Calculated properties

- face-centered cubic hafnium(110) surface, 4.7 Å thin film: DFT (PBE) E<sub>vac</sub> − E<sub>F</sub> 2.85 eV; vs measured: Hf (hcp, P63/mmc): work function 3.9 eV (photoemission)
- CuAu<sub>4</sub>(10-11) surface (space group No. 166), 10.1 Å thin film: DFT (PBE) E<sub>vac</sub> − E<sub>F</sub> 5.00 eV
- MnYSi(100) surface (space group No. 129), 9.7 Å thin film: DFT (PBEsol) E<sub>vac</sub> − E<sub>F</sub> 3.56 eV
- ordered NbAs<sub>0.5</sub>P<sub>0.5</sub>(100) surface (space group No. 44), 6.7 Å thin film: optB88-vdW E<sub>vac</sub> − E<sub>F</sub> 4.85 eV